r2SCAN meta-GGA predicts that orthorhombic La2YRh in Pnma has a theoretical bandgap of 0.00 eV.
r2SCAN meta-GGA predicts that monoclinic TaVO5 in P2_1/c has an electron effective mass of 0.82 m₀.
r²SCAN+rVV10 gives tetragonal Sr2Au3ZnSb4 in P-4m2 a L* of 76, a CIE a* of -2, a CIELAB b* of 1 and a chroma C* of 2.
r²SCAN+rVV10 gives orthorhombic La2CuSnSe5 in Cmc2_1 a La 5d orbital occupancy per atom of 1.8, a La 4f orbital occupancy per atom of 0.2, a centre of gravity of the occupied La 4f states with respect to the Fermi energy of -2.07 eV, a Cu 3d orbital occupancy per atom of 9.7, a centre of gravity of the occupied Cu 3d states with respect to the Fermi energy of -2.21 eV and a Sn 5s orbital occupancy per atom of 1.7.
r2SCAN meta-GGA predicts that tetragonal LaScMgZn in P4mm has a nearest-neighbour bond length d(Sc–Zn) of 2.84 angstrom, a nearest-neighbour bond length d(Sc–Mg) of 3.15 angstrom and a nearest-neighbour bond length d(La–Zn) of 3.29 angstrom.
r²SCAN+U predicts that Sr3Cr2NbO9 in P-3m1 has a ⟨V_Bader⟩(Sr) of 15.4 Å³, a ⟨V_Bader⟩(Cr) of 7.0 Å³, a ⟨V_Bader⟩(Nb) of 8.6 Å³ and a ⟨V_Bader⟩(O) of 12.2 Å³.
r2SCAN meta-GGA predicts that hexagonal Ba2Au2SnAs in P-6m2 has a magnetization M of 0.04 μB per atom.
r2SCAN meta-GGA gives tetragonal ordered EuCd0.5Zn0.5 in P4/mmm an imaginary part of the dielectric constant due to interband transitions at 3 eV of 9.5 and an imaginary part of the dielectric constant due to interband transitions at 5 eV of 4.0.
r²SCAN+rVV10 shifted to the HSE06 gap predicts that C15H12N4 in P-1 has an index of refraction at 589 nm approximately perpendicular to the bc-plane of 1.53, a RI at 589 nm (6° from the c axis) of 1.85 and a refractive index n_b at 589 nm of 2.09.
r2SCAN meta-GGA predicts that La2MgTiO6 in R-3 has an electron mass m* in the basal (ab) plane of 3.1 m₀ and an electron effective mass along c of 2.8 m₀.
r2SCAN meta-GGA predicts that orthorhombic Y3GaS2 in Immm has a nearest-neighbour bond length d(Y–S) of 2.78 angstrom and a nearest-neighbour bond length d(Y–Ga) of 2.84 angstrom.
r2SCAN meta-GGA gives Co4Ga3Ge in P4/mmm a fractional change in magnetic moment per fractional change in volume of 1.94 and a bulk modulus −V(∂P/∂V) of 180 GPa.
r2SCAN meta-GGA gives tetragonal HfIn3 in I4/mmm an unscreened free-carrier plasma energy ħω_p of 4.77 eV, a minimum unscreened plasma energy over polarizations of 4.46 eV, a lowest plasmon energy ħω_pl of 12.50 eV, a solar absorptance α_s (opaque) of 41 %, a T_lum (film thickness 10 nm) of 9 % and a spectral width of the hyperbolic regime of 0.00 eV.
r2SCAN meta-GGA predicts that orthorhombic Nb3V3Ir2 in Pmm2 has a worst-axis ρ_0λ of 14.4 ×10⁻¹⁶ Ω m².
r2SCAN meta-GGA predicts that hexagonal Mg3Ni2IrIn3 in P-62m has a Ni-3d N(E_F) per eV per Ni atom of 0.56, an Ir-5d N(E_F) per eV per Ir atom of 0.34, an In-5s N(E_F) per eV per In atom of 0.081 and an In-5p N(E_F) per eV per In atom of 0.44.
r2SCAN meta-GGA predicts that trigonal AcAgCr2O8 in P-3m1 has an energy above the convex hull of 14 meV per atom, a cohesive energy E_c of 5.11 eV/atom, a ρ_calc of 4.76 g/cm³ and a ΔH_f (incl. SOC) of -2.104 eV/atom.